First-principles data

| Formula | Symmetry | Case | Functional | Remark | Result | measured |
|---|---|---|---|---|---|---|
| RbTlHg2Sb2 | P-3m1 | - | r²SCAN | - | computed band gap 0.0 eV | - |
| Ta3Rh | Cmcm | - | HSE06 | - | computed band gap 0.0 eV | Ta3Rh (A15, Pm-3n): band gap = 0 eV (a metal, no gap) |
| TiMnAu6 | P4/mmm | - | r²SCAN | - | computed band gap 0.0 eV | - |
| Fe4ZnGa3 | R-3m | -0.8% uniaxial strain parallel to [1-100] | PBEsol | - | computed band gap 0.0 eV | - |
| Sc4Rh8Zn2InGa | I4/mmm | - | PET-OMat-S (machine-learned potential) | - | lowest optical phonon at the zone centre (negative if imaginary) 100.7 cm⁻¹ | - |
| Ta2RuPt | Cmmm | - | SevenNet-0 (machine-learned potential) | - | elastic Debye temperature 179.4 K | - |
| SrAl6Zn4 | P-6m2 | - | MACE-MPA-0 (machine-learned potential) | - | energy of formation -0.1 eV/atom | - |
| Zr4C2TeSe | P-6m2 | - | rVV10 | - | density of states within about 0.2 eV of the Fermi level 0.228 states/eV per atom | - |
| HoTeH | P-6m2 | - | BEEF-vdW | not the ground state | net moment 1.3 μB/atom | - |
| CrV2ZnN | P4/mmm | - | PBEsol+SOC | - | density of states within about 0.2 eV of the Fermi level 1.193 states/eV per atom; largest orbital moment on one atom, in size 0.008 μB | - |
| TiAuGa | P-6m2 | - | AM05 | - | density of states within about 0.4 eV of the Fermi level 0.732 states/eV per atom | - |
| MoSn2S2Se4 | P3m1 | - | r²SCAN | - | density of states within about 0.2 eV of the Fermi level 0.189 states/eV per atom | - |
| BaSr5ZrO8 | Immm | - | r²SCAN | doubtful | hole mass (harmonic mean over directions) 1.087 m_e | - |
| AgCuSnTe3 | P21/m | +1.6% strain along [100], no Poisson relaxation | r²SCAN | - | mean distance to the nearest neighbour 2.806 Å; shortest distance from Sn to its first shell of neighbours 2.994 Å; longest distance from Sn to its first shell of neighbours 3.108 Å | - |
| Na3Mn2BiO6 | C2 | under biaxial strain of +2.25% in the (001) plane | r²SCAN | - | lattice constant a 5.926 Å; lattice constant b 9.539 Å; lattice constant c 5.791 Å; density 5.317 g/cm³; mean distance to the nearest neighbour 2.078 Å; shortest distance from O to its first shell of neighbours 1.934 Å | - |
| SrPbMgH6 | P3m1 | constrained to the BaSrMgH6 lattice | PET-MAD-S 1.6 (machine-learned potential) | - | elastic constant C44 9.82 GPa; Poisson's ratio (Hill average) 0.300; longitudinal speed of sound in a polycrystal 2.929 km/s; transverse speed of sound in a polycrystal 1.565 km/s; elastic Debye temperature 220.5 K | - |